| Compound | Space group | System | Method | Remark | Result |
|---|---|---|---|---|---|
| cubic Si | Fd-3m, No. 227 | In_Si at the extrinsic Frank partial, Burgers vector 1/3⟨111⟩, line along ⟨110⟩, fault plane (111), core structure: 5/7 ring, with every atom fourfold, one defect per 15.4 Å of line | HSE06 on r2SCAN geometries | the same calculation in r2SCAN missed its lab check | binding energy to the dislocation (positive if they attract, charge -1) 1.03 eV; binding energy to the dislocation (positive if they attract, charge 0) 1.42 eV |
| SiC | P63mc | interstitial Si at the Si core of the Frank partial of vacancy type, 4H polytype, Burgers vector 1/4[0001], line along ⟨11-20⟩, fault plane (0001), lowest core structure found, one defect per 12.3 Å of line | HSE06 on r2SCAN geometries | the same calculation in r2SCAN missed its lab check in Si; the core shifts or is rebuilt, so it depends on the defects' spacing | binding energy to the dislocation (positive if they attract, Fermi level at mid-gap, charge +1 at the core and +2 in the bulk) 5.61 eV; binding energy to the dislocation (positive if they attract, charge +2) 5.32 eV |
| cubic Ir | Fm-3m, No. 225 | Ir-site Bi impurity at the 60° dislocation (b = 1/2⟨110⟩), b = 1/2⟨110⟩, line direction ⟨110⟩, slip plane (111), defect spacing of 8.1 Å along the line | RPBE on PBEsol geometries | the same calculation in r2SCAN missed its lab check in other metals | binding energy to the dislocation (positive if they attract) 1.83 eV |
| cubic GaAs | F-43m, No. 216 | substitutional Fe on the Ga site at the As-core 90° Shockley partial, Burgers vector 1/6⟨112⟩, line along ⟨110⟩, glide plane (111), core structure: glide set, with the double-period reconstruction, one defect per 16.0 Å of line | dielectric-dependent r2SCAN hybrid on r2SCAN geometries | the same calculation in r2SCAN missed its lab check in Si; includes the potential of a charged line, which depends on the cell | binding energy to the dislocation (positive if they attract, charge -1) 0.77 eV |